DFT results

With DFT-PBEsol, we obtain for a nanosheet of Ga2SeS (-2% biaxial strain in its plane) a mean distance to the nearest neighbour of 2.388 Å, a height between the outermost atoms of 4.800 Å, a shortest distance from Ga to its first shell of neighbours of 2.349 Å and a longest distance from Ga to its first shell of neighbours of 2.442 Å.
With DFT-PBEsol, we obtain for pyrochlore Y2Mn2O7 (+1.5% biaxial strain in the (001) plane, other dimensions held) a mean distance to the nearest neighbour of 1.986 Å, a shortest distance from Y to its first shell of neighbours of 2.155 Å and a longest distance from Y to its first shell of neighbours of 2.155 Å.
Calculations on HgGa2S4 [Ama2] with DFT-PBEsol (remark: doubtful) yield a mean distance to the nearest neighbour of 2.305 Å.
Calculations on a nanosheet of PbSnCl4 with DFT-PBE yield a mean distance to the nearest neighbour of 2.897 Å, a height between the outermost atoms of 3.013 Å, a lattice constant a of 4.326 Å, a lattice constant b of 7.489 Å and a mean distance from the Cl site to its 3 nearest neighbours of 2.912 Å.
Calculations on Zn2TeSe [R-3m, no. 166] (on the lattice of Mn2TeSe) with DFT-PBEsol yield a mean distance to the nearest neighbour of 2.695 Å and a mean distance from the Zn site to its 6 nearest neighbours of 2.733 Å.
With DFT-PBE, we obtain for ScInO3 [P6_3/mmc, no. 194] (on the lattice of ScGaO3) a mean distance to the nearest neighbour of 2.024 Å and a mean distance from the In site to its 5 nearest neighbours of 1.985 Å.
With DFT-PBE, we obtain for a nanosheet of SnMoTe4 a mean distance to the nearest neighbour of 2.788 Å, a height between the outermost atoms of 3.679 Å, a lattice constant a of 3.653 Å, a lattice constant b of 7.210 Å and a mean distance from the Sn site to its 6 nearest neighbours of 3.074 Å.
Calculations on tetragonal YOCl [P4/nmm] (+3% biaxial strain in the (001) plane, other dimensions held) with DFT-PBEsol yield a mean distance to the nearest neighbour of 2.522 Å, a shortest distance from Cl to its first shell of neighbours of 3.046 Å and a longest distance from Cl to its first shell of neighbours of 3.979 Å.
Calculations on CrW2CN2 [Amm2] (+1% uniaxial strain along [100], other dimensions held) with DFT-PBEsol yield a mean distance to the nearest neighbour of 2.133 Å, a shortest distance from C to its first shell of neighbours of 2.167 Å and a longest distance from C to its first shell of neighbours of 2.169 Å.
Calculations on Al4Se3S [P3m1] (+3% biaxial strain in the (0001) plane, other dimensions held) with PBE+D3(BJ) yield a mean distance to the nearest neighbour of 2.451 Å, a shortest distance from Al to its first shell of neighbours of 2.388 Å and a longest distance from Al to its first shell of neighbours of 2.568 Å.
With DFT-PBEsol, we obtain for SrAgSF [P4/nmm] (-3.6% uniaxial strain along [001], other dimensions held) a mean distance to the nearest neighbour of 2.531 Å, a shortest distance from F to its first shell of neighbours of 2.443 Å and a longest distance from F to its first shell of neighbours of 2.443 Å.
Calculations on a sheet of ZnSc2S4 (on the lattice of ZnIn2S4) with PBE+D3(BJ) yield a mean distance to the nearest neighbour of 2.399 Å, a height between the outermost atoms of 9.149 Å and a mean distance from the Sc site to its first shell of neighbours of 2.542 Å.
Calculations on A15 Mo3Si [Pm-3n] (+3% shear strain between [110] and [001]) with DFT-PBEsol yield a mean distance to the nearest neighbour of 2.498 Å, a shortest distance from Mo to its first shell of neighbours of 2.432 Å and a longest distance from Mo to its first shell of neighbours of 3.018 Å.
Calculations on Li2CuSn [F-43m, no. 216] (on the lattice of Li2AuSn) with DFT-PBEsol yield a mean distance to the nearest neighbour of 2.787 Å and a mean distance from the Cu site to its 8 nearest neighbours of 2.787 Å.
With DFT-PBE, we obtain for BeCo2O3 [Imm2, no. 44] (-3% biaxial strain in the (001) plane, other dimensions held) a mean distance to the nearest neighbour of 1.709 Å, a shortest distance from O to its first shell of neighbours of 1.611 Å and a longest distance from O to its first shell of neighbours of 1.663 Å.
Calculations on Cd3Zn5S5Se3 [Cm, no. 8] (+1.6% uniaxial strain along [010], other dimensions held) with DFT-PBE yield a mean distance to the nearest neighbour of 2.440 Å, a shortest distance from Cd to its first shell of neighbours of 2.553 Å and a longest distance from Cd to its first shell of neighbours of 2.654 Å.